Simulation summary

* clean (001) face of HfO₂ in the monoclinic phase, surface Hf atom (bonded to 4 O, and to O of the adsorbate; 0.9 Å below the adsorbate-free surface's top heavy atom) beside intact adsorbed H2O2, coverage 0.95 per nm²: HSE06 ΔSCF on r²SCAN+rVV10 geometries (remark: its lab check passed, but had no case like this; the surface is metastable, as it has a lower form; its calibration, in a metal, may not carry over; at best metastable, as a reacted form is lower; a bond of the surface opens; less sure for a transition metal in a compound) Hf 4f7/2 BE (vs. E_vac of the adsorbate-free surface, one-point calibration to experiment) 22.36 eV